| Formula | Symmetry | System | Method | Remark | Substitution energy E_sub [eV] |
|---|---|---|---|---|---|
| Mg3Ga2SnO8 | Cm | Al_Mg (site 1 of 3), substitution level 1/6 | HSE06 | doubtful: it includes the strain energy of another functional's geometry | 0.05 |
| Ir5Al6 | C2/m | Zn_Al (12-fold site), substitution level 1/18 | MACE-MPA-0 (machine-learned potential) | - | 1.14 |
| ordered Sr0.5Ca0.5SnTe2 | P2/m | Ga_Sn (site 1 of 2), substitution level 1/8 | PET-OMat-S (machine-learned potential) | - | 0.30 |
| SrCd2Ge2 | I4/mmm | Sb_Ge, substitution level 1/10 | r²SCAN | - | -0.01 |
| MgTe | F-43m | As substituting for Te, 1 in 16 | LDA | doubtful: it includes the strain energy of another functional's geometry | 2.06 |
| CaAl2O4 | P21/m | Ti_Al (site 2 of 2), substitution level 1/16 | MACE-MPA-0 (machine-learned potential) | - | 0.58 |
| CsCl-type RhIn | Pm-3m | Hf_Rh, substitution level 1/16 | PET-OMAD-S (machine-learned potential) | - | 1.26 |
| perovskite YScO3 | - | Co_Sc, substitution level 1/8 | N12 | doubtful: it includes the strain energy of another functional's geometry | 6.46 |
| ZnGa3Al12 | P4/mmm | In substituting for Al (site 3 of 5), 1 in 24 | HSE06 | - | 0.62 |
| Na2SnBr4 | Cmmm | Tl_Sn, substitution level 1/4 | r2SCAN+rVV10 | - | 0.50 |
| MoSi2-type Au2Al | - | As_Al, substitution level 1/9 | vdW-DF3-opt1 | - | 1.69 |
| Nb3S5 | P1 | Ti substituting for Nb (site 3 of 6), 1 in 12 | HSE06 | - | -0.05 |
| ordered Cd0.25Zn0.75Se | P-4m2 | P_Se (next to 4 Zn), substitution level 1/16 | HSE06 | - | 2.56 |
| Ba4AgZn | P4/mmm | Mg substituting for Zn, 1 in 4 | PET-OMat-S (machine-learned potential) | - | 0.46 |
| Ga2SSeTe | Cm | Cl_S, substitution level 1/6 | PBEsol | - | 0.72 |
| Pb7S4Se3 | P1 | As_Se (site 2 of 3), substitution level 1/6 | PET-OMAD-S (machine-learned potential) | - | 1.22 |
| SnGe5 | P21 | Sb_Ge (site 5 of 5), substitution level 1/20 | LDA | - | 0.31 |
| Sr2AuZn5 | P21/m | Pt_Au, substitution level 1/4 | BEEF-vdW | doubtful: it includes the strain energy of another functional's geometry | -0.33 |
| ordered Sn0.2Si0.8C | P3m1 | B_Si (site 1 of 4), substitution level 1/16 | mBEEF | doubtful: it includes the strain energy of another functional's geometry | 2.66 |
| ordered BaSe1.5S0.5 | P1 | P_Se (site 2 of 3), substitution level 1/18 | PBEsol | - | 1.28 |
| Fe4TiSi3 | P4/mmm | Sn substituting for Si (site 1 of 3), 1 in 12 | r²SCAN | doubtful | 3.11 |
| PdNiAu2Sn4 | P2/m | Al substituting for Sn (6-fold site), 1 in 16 | r²SCAN | - | -0.24 |
| Ag3PS4 | Pmn21 | Au_P, substitution level 1/4 | HSE06 | doubtful: it includes the strain energy of another functional's geometry | 4.61 |
| epsilon-FeSi-type NiSi | - | W_Si, substitution level 1/16 | r²SCAN | - | 0.75 |